We ran PBEsol on HSE06 geometries on a Sn–O defect pair (Sn$_\text{Si}$–O$_\text{i}$) in α-quartz SiO$_{2}$ (P3$_{2}$21) (q = +1, S = 1/2, approximately C1 symmetry) and found that its net spin magnetization summed over all O sites is 1.00 electrons, its net spin magnetization summed over all Si sites is 0.00 electrons and its net spin magnetization summed over all Sn sites is 0.00 electrons.